At the DFT-PBEsol level, the band of the Si-O stretch of OH bonded to Hf and Si (one mode per cell) at the reacting site after the step Hf-O-H* + ZrCl4 → Hf-O-ZrCl3* + HCl (earlier: HfCl4 binds at O-H and loses Cl as HCl, then H2O replaces the grafted group's Cl with OH, releasing HCl (three times)) on α-cristobalite SiO2(101) with 4.9 single silanols per nm² (1.6 nm² cell) (remark: the product may have lower forms) shows a mean length of the stretching bonds of 1.694 Å.

According to optB88-vdW//rev-vdW-DF2, the reaction Ir(CH2CHCHCH2)(Cp)* → Ir(CH2CHCCH2)(Cp)* + H* on Ir(211) precovered with 7.7 NH per nm² (1.82 nm² cell) (remark: the same calculation in rev-vdW-DF2 missed its lab check on clean surfaces' barriers; the barrier may be too high, as the path starts above the reactants' lowest state; any barrier to entering the layer is left out) has an energy of the transition state relative to the gas-phase reactant of -0.82 eV.

At the DFT-r2SCAN level, an In atom (bonded to 5 O; to 6 O without the defect; 3.80 Å from the defect) at interstitial H (charge -1; as a hydroxyl; nearest metals Zn at 2.5 Å, In at 2.6 Å, In at 2.6 Å, Zn at 2.7 Å and In at 2.9 Å) in amorphous In-Zn oxide (In:Zn = 2:1) (remark: such values missed their lab check, which had only other elements; a learned potential made the glass; it may ionize in a larger cell; metals trap two of the electrons, and in HSE06 such forms are almost never as stable as charge +1; includes a lasting rearrangement of the glass) shows a quadrupole coupling C_Q of ¹¹⁵In of 182 MHz and a field-gradient asymmetry η of 0.58.

At the ωB97M-V/C-PCM//B3LYP-D4 with no outer waters level, the aqueous equilibrium [Ge(C2H3O2)(OH)5]²⁻ + C2H4O2 ⇌ [Ge(C2H3O2)2(OH)4]²⁻ + H2O (ligand, in any protonation state: acetate) (remark: not checked against measurements, and ωB97M-V/SMD's mean absolute error on binding constants is 9.3 log units) shows a log10 of the equilibrium constant at 25 °C of 4.7.

At the HSE06 ΔSCF on r²SCAN geometries level, a defect pair of interstitial gallium and cadmium incorporated on the gallium sublattice in wurtzite GaN (space group P6₃mc, hexagonal) (charge +2, atom: Ga with 4 N at 1.85 to 2.06 Å, 1 Cd at 2.40 Å and 3 Ga at 2.55 to 2.66 Å, part of the defect) (remark: such values missed their lab check, which had only other elements) shows a core-level Ga 2p binding-energy shift (relative to the perfect crystal) of 1.83 eV.

At the DFT-PBEsol level, Pd_3 cluster on the clean RuAl(110) surface (lowest form found, unreacted with the surface) (remark: the same calculation in r2SCAN+rVV10 missed its lab check) shows a binding energy per atom against isolated adatoms (positive if bound) of 0.12 eV, an energy to detach one atom as an isolated adatom of 0.29 eV, an energy per atom relative to the bulk metal of 0.03 eV and a binding energy per atom against free atoms (positive if bound) of 4.42 eV.

At the LAK on r²SCAN geometries level, an O atom (bonded to 1 In, 2 Ga and 1 Zn at 1.94 to 2.30 Å) in amorphous indium gallium zinc oxide with an atomic ratio of In:Ga:Zn = 2:3:1 (defect-free, quenched sample 6) (remark: such values missed their lab check; a learned potential made the glass) shows a quadrupole coupling C_Q of ¹⁷O of 2.51 MHz.

According to TASK, a silicon vacancy close to the Si(001)/Si₂N₂O interface (2.3 Å into the Si from interface 1, at a site bonded to 4 Si) (remark: one site in one model; a metastable level in HSE06; a nearby site is lower; a lower state of another sort isn't counted; not converged with the cell's size; the same calculation in HSE06 missed its lab check) has a transition level above valence band of Si (-1/-2) of 0.99 eV.

According to LAK on r²SCAN geometries, an O atom (of a hydroxyl; neighbours Ga at 1.94 Å (which has 3 O), Zn at 2.10 Å (4 O), Zn at 2.12 Å (4 O); H at 0.971 Å; 0.97 Å from the defect) at interstitial H (charge -1; as a hydroxyl; nearest metals Ga at 2.4 Å, Zn at 2.5 Å, Ga at 2.7 Å, Zn at 2.8 Å and Ga at 2.9 Å) in a-GaZnO (Ga:Zn = 2:1) (remark: such values missed their lab check; a learned potential made the glass; metals trap two of the electrons; includes a lasting rearrangement of the glass) has a quadrupole coupling C_Q of ¹⁷O of -6.76 MHz and a field-gradient asymmetry η of 0.65.

According to r²SCAN+rVV10, the reaction GaCl3(g) → GaCl2* + Cl* (dissociative adsorption; GaCl2 goes to the P atom and Cl to the In atom) at two bonded surface atoms (bare In and bare P) on clean cation-polar (A) InP(111)-2×2 surface (1.80 nm² cell) (remark: this method missed its lab check on barriers; other bonds change too) has a reverse barrier of 0.83 eV.

According to DFT-r2SCAN, La_Hf in a stack of (010)-oriented m-HfO₂ between (001)-oriented TiN electrodes with an O excess of 7.5 nm⁻² (8.5 Å from the electrode's outer plane at interface 1, in the monoclinic HfO2, at a site bonded to 7 O, 9.4×10¹³ per cm²) (remark: one site in one model) has a charge state at the electrode's Fermi level of -1 e, a number of Bader electrons that the electrode gains from the defect of -0.34, a Bader charge of the La atom of 2.14 e and a length of the La atom's shortest bond, to O of 2.230 Å.

At the RPBE level, aluminum diffusion in the Rh lattice (remark: the same calculation in r2SCAN missed its lab check) shows an energy of the substitutional Al above the most stable state of Al there of 0.00 eV and an energy of the pair of substitutional Al and a vacancy on Rh sites above the most stable state of Al there of 1.66 eV.

At the ωB97X-D3(BJ) level, the Ta(CH₃)₃Cl₂···N₂H₄ precursor complex on the gas-phase protolysis pathway to Ta(NH₂NH)(CH₃)₃Cl + HCl (singlet) shows a H-Cl distance (bond that the reaction forms) of 2.65 Å and a H-Cl Mayer bond order (bond that the reaction forms) of 0.02.

At the harmonic transition-state theory on r²SCAN+rVV10//rev-vdW-DF2 level, the reaction Cu(hfac)(cod)* → Cu(CF3C(O)CC(CF3)O)(cod)* + H* on Al-terminated θ-CuAl2(001) precovered with 21.9 Cu per nm² (1.83 nm² cell, cod: 1,5-cyclooctadiene, hfac: hexafluoroacetylacetonate) (remark: the same calculation in rev-vdW-DF2 missed its lab check on clean surfaces' barriers; the barrier may be far too high, as the path may not begin at the reactant's lowest pose; counts from the reactant's rearranged layer; the top may be too high, as its layer is in a higher form than the reactant's; the layer is metastable; may be too fast, as any rise to the separated fragments isn't counted) shows a log10 of the reaction probability per collision from the gas (300 °C) of 0.0.

According to transition-state theory on rev-vdW-DF2//r²SCAN+rVV10, the reaction O-SnMe(NMe2)2* + H2O → O-SnMe(NMe2)(OH)* + HNMe2 (co-reactant's ligand exchange; following O-H* + SnMe(NMe2)3 → O-SnMe(NMe2)2* + HNMe2; the grafted Sn is bonded to one O of the surface) on hydroxylated bixbyite In₂O₃(111) with 3.4 bridging OH/nm² (1.78 nm² cell) (remark: r2SCAN+rVV10 missed its lab check on barriers; the barrier may be largely the molecule's release from another site) has a log10 of the rate constant of crossing the barrier in s⁻¹ (from the adsorbed state, 300 °C) of 9.2 and a log10 of the rate constant of crossing the barrier in s⁻¹ (from the adsorbed state, 400 °C) of 9.7.

At the HSE06 on r²SCAN geometries level, an O atom (bonded to 3 In; 3.02 Å from the defect) at an O vacancy (charge +2; the missing O was bonded to 1 In and 2 Zn; nearest metals In at 2.2 Å, Zn at 2.7 Å, Zn at 2.8 Å, Zn at 2.8 Å and Zn at 3.0 Å) in amorphous In-Ga-Zn oxide (In:Ga:Zn = 5:1:6) (remark: such values missed their lab check; a learned potential made the glass; includes a lasting rearrangement of the glass) shows a quadrupole coupling C_Q of ¹⁷O of 5.67 MHz.